Within r2SCAN, ZnSe [F-43m, No. 216] (shear plane (111), shear direction [1-10], remaining stresses zero) is found to have an interatomic distance of the most elongated Zn-Se neighbor pair at 17.5% applied shear strain of 2.480 Å, an interatomic distance of the most elongated Zn-Se neighbor pair at 21% applied shear strain of 2.490 Å, an interatomic distance of the most elongated Zn-Se neighbor pair at 24.5% applied shear strain of 2.502 Å, an interatomic distance of the most elongated Zn-Se neighbor pair at 28% applied shear strain of 2.515 Å, an interatomic distance of the most elongated Zn-Se neighbor pair at 31.5% applied shear strain of 2.530 Å and an interatomic distance of the most elongated Zn-Se neighbor pair at 35% applied shear strain of 2.547 Å.